Y5ScN6 (C2/m) was studied in hybrid DFT (HSE06), where its theoretical energy band gap equals 1.07 eV.
PtV₂C (P6₃/mmc) was studied in DFT (r2SCAN), where its theoretical energy band gap equals 0.00 eV.
Within r2SCAN+rVV10, Ti₄Sr₃RaO₁₂ (I4mm) is found to have a theoretical energy band gap of 2.26 eV.
Within hybrid DFT (HSE06), TaTi₁₅Hf₈O₄₈ (Cm) is found to have a theoretical energy band gap of 0.85 eV.